Q: What does GGA-PBEsol give for ordered Ta$_{0.5}$Nb$_{0.5}$W$_{0.5}$Mo$_{0.5}$ (#44)?
A: The E$_{form}$ is -0.12 eV per atom.

Task: estimate the r2SCAN+rVV10 result for ordered PtSSe$_{0.5}$Te$_{0.5}$ (#8).
Answer: E$_{form}$ -0.44 eV per atom